Simulation summary

bilayer of GaSe-type Ga2SSe (S-Ga-Ga-Se from the bottom) on PtSe2 midway between AbC AccA and AbC BaaB stacking, registry given bottom first, anions in caps, strained to a shared lattice constant a
functional: r2SCAN+rVV10
remark: not checked against measurements
energy relative to AbC AccA stacking: 14.95 meV per unit cell
perpendicular distance between facing atomic planes of neighbouring layers: 3.267 Å
potential step (top vacuum minus bottom vacuum): 316.8 mV

antiparallel bilayer of GaSe-type AlS on PtS2 with its upper layer shifted 5/6 of the cell's long diagonal from AbC CbbC stacking, labels start at the bottom plane, anions in upper case, common lattice imposed by strain, AbC AccA falls at 1/3
functional: r2SCAN+rVV10
remark: not checked against measurements
energy relative to AbC AccA stacking: 45.44 meV per unit cell
perpendicular distance between facing atomic planes of neighbouring layers: 3.492 Å
potential step (top vacuum minus bottom vacuum): 98.6 mV

bilayer of GaSe-type Ga2SSe (Se-Ga-Ga-S from the bottom) on SnS2 in AbC CbbC stacking, registry given bottom first, anions in caps, strained to a shared lattice constant a
functional: rev-vdW-DF2
remark: not checked against measurements; sensitive to the choice of valence shells
energy relative to AbC AccA stacking: 73.33 meV per unit cell
perpendicular distance between facing atomic planes of neighbouring layers: 3.755 Å

monolayer AlSe (GaSe type) on monolayer HfSe$_{2}$, antiparallel-stacked, AbC BaaB, registry given bottom first, anions in caps, strained to a shared lattice constant a
functional: rev-vdW-DF2
remark: not checked against measurements; sensitive to the choice of valence shells
energy relative to AbC AccA stacking: 13.94 meV per unit cell
perpendicular distance between facing atomic planes of neighbouring layers: 3.221 Å